Task: estimate the PET-OMat-S (machine-learned potential) result for Ti2VBi (P4/mmm).
Answer: elastic constant C44 33.74 GPa, Poisson's ratio (Hill average) 0.335, longitudinal speed of sound in a polycrystal 4.426 km/s, transverse speed of sound in a polycrystal 2.207 km/s and elastic Debye temperature 280.9 K

Task: estimate the GGA-PBEsol result for tetragonal In2PSb (I-42d, no. 122).
Answer: elastic constant C44 34.07 GPa, highest zone-centre vibration of the computed cell 307.5 cm⁻¹, Poisson's ratio (Hill average) 0.292, Vickers hardness (empirical estimate) 3.854 GPa, longitudinal speed of sound in a polycrystal 4.028 km/s and transverse speed of sound in a polycrystal 2.182 km/s

Task: estimate the PET-OMAD-S (machine-learned potential) result for tetragonal Mo2V3 (I4/mmm, no. 139).
Answer: elastic constant C44 22.21 GPa, Poisson's ratio (Hill average) 0.409, longitudinal speed of sound in a polycrystal 5.535 km/s, transverse speed of sound in a polycrystal 2.174 km/s and elastic Debye temperature 305.8 K

Q: What does MACE-MPA-0 (machine-learned potential) give for tetragonal Al6CuAg (P4/mmm, no. 123)?
A: The elastic constant C44 is 10.00 GPa, the Poisson's ratio (Hill average) is 0.417, the longitudinal speed of sound in a polycrystal is 4.907 km/s, the transverse speed of sound in a polycrystal is 1.853 km/s and the elastic Debye temperature is 249.1 K.

Q: What does PET-OMAD-S+D3(BJ) (machine-learned potential) give for rhombohedral Al4P3As (R3m, no. 160)?
A: The elastic constant C44 is 35.09 GPa, the Poisson's ratio (Hill average) is 0.292, the Vickers hardness (empirical estimate) is 6.083 GPa, the longitudinal speed of sound in a polycrystal is 7.008 km/s, the transverse speed of sound in a polycrystal is 3.799 km/s and the elastic Debye temperature is 461.1 K.

Task: estimate the PET-OMAD-S+D3(BJ) (machine-learned potential) result for trigonal SnTiZrS6 (P3m1, no. 156).
Answer: elastic constant C44 19.13 GPa and Poisson's ratio (Hill average) 0.232

Task: estimate the PET-OMAD-S (machine-learned potential) result for tetragonal TaGaBa2O6 (P4/mmm, no. 123).
Answer: elastic constant C44 102.8 GPa, Poisson's ratio (Hill average) 0.238, longitudinal speed of sound in a polycrystal 5.999 km/s, transverse speed of sound in a polycrystal 3.517 km/s and elastic Debye temperature 491.8 K

Q: What does rigid-ion Morse (force field) give for tetragonal SnZrBa2O6 (P4/mmm, no. 123)?
A: The elastic constant C44 is 89.48 GPa, the Poisson's ratio (Hill average) is 0.252, the longitudinal speed of sound in a polycrystal is 6.692 km/s, the transverse speed of sound in a polycrystal is 3.851 km/s and the elastic Debye temperature is 523.0 K.

Task: estimate the GGA-PBEsol result for cubic Sn2Rh (Fm-3m, no. 225).
Answer: elastic constant C44 32.07 GPa, Drude plasma energy (mean over directions) 6.098 eV, resistivity times mean free path, ρλ (mean over directions) 11.96 10⁻¹⁶ Ω m², Poisson's ratio (Hill average) 0.364, longitudinal speed of sound in a polycrystal 4.229 km/s and transverse speed of sound in a polycrystal 1.954 km/s

Task: estimate the MACE-MPA-0 (machine-learned potential) result for rhombohedral Cu3Ca2Sb (R-3m, no. 166) (remark: doubtful: it relaxed to a cell whose proportions differ from the given one's by over 8%).
Answer: elastic constant C44 22.24 GPa, Poisson's ratio (Hill average) 0.315, longitudinal speed of sound in a polycrystal 3.658 km/s, transverse speed of sound in a polycrystal 1.901 km/s and elastic Debye temperature 232.7 K

Task: estimate the GGA-PBEsol result for cubic SnCuLi2 (F-43m, no. 216).
Answer: elastic constant C44 59.13 GPa, Poisson's ratio (Hill average) 0.241, longitudinal speed of sound in a polycrystal 4.457 km/s, transverse speed of sound in a polycrystal 2.602 km/s and elastic Debye temperature 348.3 K

Q: What does PET-MAD-S 1.6 (machine-learned potential) give for hexagonal Ga3AuPt2Mg3 (P-62m, no. 189) (remark: doubtful: it relaxed to a cell whose proportions differ from the given one's by over 8%)?
A: The elastic constant C44 is 39.81 GPa, the Poisson's ratio (Hill average) is 0.388, the longitudinal speed of sound in a polycrystal is 3.592 km/s, the transverse speed of sound in a polycrystal is 1.535 km/s and the elastic Debye temperature is 199.2 K.